{"formula": "(101) surface of α-cristobalite SiO2 with 4.9 Q³ silanols/nm²", "case": "band of the rock of CH3 bonded to N (mixed with the antisymmetric N-C stretch of CH3 bonded to N; the 2nd highest in wavenumber of 3 such; 8 modes per cell) at the reacting site before the step O-Mo(NMe2)3* → O-MoH(NMe2)2* + MeN=CH2 (earlier: Mo(NMe2)4 binds at O-H and loses NMe2 as HNMe2), 1.6 nm² cell", "xc": "r²SCAN+rVV10", "remark": "such values missed their lab check in r2SCAN+rVV10", "intensity-weighted centroid of the harmonic frequencies [1/cm]": 1063, "harmonic frequency of the deuterated isotopologue (D replacing H) [1/cm]": 833}